The (201) surface of Sc3TaN4 in Cmmm was studied in r2SCAN+rVV10, where its WF equals 2.19 eV. Within RPBE, LiPrCo26Ni14Al4B12 in R3m (remark: on (0001)) is found to have an areal double-layer capacitance C_dl from DFT-RPBE of 14.9 μF/cm² and an E_pzc from RPBE of -1.20 V. Within r2SCAN+U, Fe12SiO4(PO4)7 in P1, no. 1 is found to have a crystal density of 3.94 g/cm³ and an energy relative to the most stable decomposition products of 15 meV per atom. Zn2BeS3 in Cmc2_1, no. 36 was studied in r2SCAN+rVV10, where its formation energy from the elements equals -1.05 eV/atom. ordered WSe0.5S1.5 in Cmce, no. 64 was studied in r2SCAN+rVV10, where its crystal density equals 8.00 g/cm³, its energy relative to the most stable decomposition products equals 0 meV per atom and its cohesive energy E_c equals 5.61 eV/atom. YHO in Pnma was studied in an optimally tuned hybrid (PBE-based, with a spin-orbit correction), where its calculated E_g^dir − E_g (optimally tuned hybrid) equals 0.77 eV. Mg5Tc2N8 in Pm was studied in HSE06, where its calculated E_g^dir equals 2.90 eV. PbTi2Si2O(PO4)6 in R-3, no. 148 was studied in r2SCAN+U+rVV10, where its magnetization M equals 0.00 μ_B/atom. Within r²SCAN, Ca4CdO5 in I4/mmm, no. 139 is found to have a magnetization M of 0.00 μ_B/atom. Within r2SCANh, Bi12In19IrO48 in P1 is found to have a magnetization M of 0.00 μ_B/atom. Within r2SCAN+rVV10, Cs2NbI4F2 in I4/mmm, no. 139 is found to have a formation energy from the elements of -1.89 eV/atom. Within r²SCAN, YBi3O6 in I-42m is found to have a volume of 16.9 Å³/atom.